DFT results

| formula | space group | system | theory | remark | result | measured |
|---|---|---|---|---|---|---|
| Sb₃AsSe₃ | R3̄m, rhombohedral | - | rev-vdW-DF2 | - | volume per atom 26.9 Å³ per atom | - |
| Sc5GeSeS4 | C2/m | +1.2% biaxial strain in the (010) plane | HSE06 | - | volume per atom 20.6 Å³ per atom | - |
| Cd₂SeTe | P4/nmm, tetragonal | - | PBEsol | - | volume per atom 24.6 Å³ per atom | - |
| C8H32N4O16P4 | I-4 | - | r²SCAN+D3(BJ) | - | electron effective mass 1.03 m_e | - |
| AgF₂ | Cmce, orthorhombic | (010) biaxial strain, ε = +1.5% | r²SCAN+D3(BJ) | - | DOS within ~0.2 eV of EF 0.519 states/eV per atom; strain energy per atom 2.617 meV/atom; mean in-plane normal stress in the tension-positive convention 2.159 GPa | - |
| Ir₂CoPt | P4mm, tetragonal | ↑↓↑↓ spin order | r2SCAN | - | DOS within ~0.4 eV of EF 0.967 states/eV per atom; maximum site-projected spin moment 1.974 μ_B | - |
| Hf2Ni3CuAl2 | P3m1 | - | r2SCAN | - | E_f -0.60 eV/atom | - |
| Mg₂SnGeO₄ | Cm, monoclinic | - | r2SCAN | - | E_f -1.86 eV/atom | - |
| TaMoS4 | P-6m2 | - | r²SCAN+D3(BJ) | - | volume per atom 18.7 Å³ per atom | - |
| Hf₄BN₃ | Pm3̄m, cubic | - | LDA | doubtful: it includes the strain energy of another functional's geometry | E_f -1.85 eV/atom | - |
| HfPtGe | Pnma, orthorhombic | (010) biaxial strain, ε = +1.5% | r2SCAN | - | longest Hf bond length in the first coordination shell 3.531 Å; strain component in the direction normal to (010) -1.476 % | - |
| C₈H₆N₂S₆ | P2₁/c, monoclinic | 1 GPa | mTASK | - | electron effective mass 0.68 m_e | - |
| CaMnRuGe₂ | I4̄m2, tetragonal | up-up-down magnetic order | WC | - | DOS within ~0.4 eV of EF 0.659 states/eV per atom; electron spin polarization in an energy window around EF -3.40 %; maximum site-projected spin moment 2.576 μ_B; energy difference ΔE with respect to the FM-initialised solution 140.3 meV per Mn atom | - |
| Ta2Cr3C2N3 | P3m1 | - | MACE-MPA-0 (machine-learned potential) | - | G_VRH 107.7 GPa; Young's modulus (Voigt–Reuss–Hill average) 282.6 GPa; elastic tensor component C11 411.4 GPa; elastic tensor component C12 172.1 GPa; elastic tensor component C13 145.7 GPa; elastic tensor component C33 509.6 GPa | - |
| Ag₂CdSiSe₃Te | Cm, monoclinic | 0.5 GPa | SevenNet-l3i5 (machine-learned potential) | - | G_VRH 11.31 GPa; Young's modulus (Voigt–Reuss–Hill average) 31.29 GPa; νH 0.384; polycrystalline longitudinal elastic wave velocity vl 3.327 km/s; polycrystalline shear wave velocity 1.445 km/s; Debye temperature (elastic) 160.7 K | - |
| Zn₂ScPd₃ | P4/mmm, tetragonal | - | PET-OMat-S (machine-learned potential) | without LO-TO splitting | highest Γ-point phonon frequency 251 cm-1 | - |
| TiNb6Ga | Amm2 | - | SCAN | - | DOS within ~0.2 eV of EF 1.060 states/eV per atom | - |
| Ti2WAl2 | C2/m | -2.4% biaxial strain in the (001) plane | PET-OMat-S (machine-learned potential) | - | volume per atom 15.6 Å³ per atom | - |
| BeCdSeTe | P3m1, trigonal | - | PBEsol | doubtful | ε∞ (isotropic average) 7.412; static refractive index n(0) averaged over directions 2.723 | - |
| Fe₂Co₂Ni | R3m, rhombohedral | - | SevenNet-l3i5 (machine-learned potential) | - | volume per atom 11.2 Å³ per atom | - |
| Mn₂B | I4/mcm, tetragonal | 2 GPa | SCAN | - | DOS within ~0.2 eV of EF 0.772 states/eV per atom | - |
| CoPTe | P2₁3, cubic | - | PBEsol | doubtful | static relative permittivity 40.7 | - |
| ZnInGaSe₃Te | P1, triclinic | uniaxial strain ∥ [100]: +2.4%, transverse dimensions constant | revM06 | - | calculated Eg^dir 3.365 eV | - |
| YTeS | Cm, monoclinic | - | MACE-MPA-0 (machine-learned potential) | - | volume per atom 29.4 Å³ per atom | - |
| CrMn₃Ni₂ | Amm2, orthorhombic | 12 GPa | PET-OMAD-S (machine-learned potential) | - | volume per atom 10.0 Å³ per atom | - |
| Rb₂HgF₆ | Fm3̄m, cubic | +0.8% uniaxial strain parallel to [001] | PBEsol | doubtful: the average over energy may be far from the value at the Fermi level itself, and can even change the other way | DOS within ~0.2 eV of EF 0.978 states/eV per atom | - |
| Fe3Al | Fm-3m | +1.5% uniaxial strain along [110] | PBEsol+SOC | - | magnetic moment 1.46 μB per atom | unstrained Fe3Al (Fm-3m): saturation moment per atom = 1.3 μB |
| Ga₂PAs | Cm, monoclinic | (010) biaxial strain, ε = +3% | r2SCAN | doubtful | ε∞ (isotropic average) 10.97; static refractive index n(0) averaged over directions 3.312 | - |
| HfSSe | P63mc | - | r²SCAN+rVV10 | - | compression modulus 37 GPa | - |
| PbZnS₂ | I4̄2d, tetragonal | - | r²SCAN+rVV10 | - | calculated electronic band gap 1.50 eV | - |
| TiPtO₄ | P2/m, monoclinic | - | SevenNet-l3i5 (machine-learned potential) | - | compression modulus 234 GPa | - |
| YTi₂As₃ | I4/mmm, tetragonal | lattice fixed to that of YSc₂As₃ | MS-B86bl | - | DOS within ~0.2 eV of EF 0.913 states/eV per atom | - |